DFT results

Compound & Space group & Functional & Volume [Å³/atom] \\
\hline
Sc4Co2Ir & R-3m & r2SCAN & 18 \\
Co3Fe2Ca2C4 & Fmmm & r2SCAN & 11 \\
V2Rh5Ga & Pbam & r2SCAN & 14 \\
C16H13BrO & P-1 & r²SCAN+rVV10 & 10 \\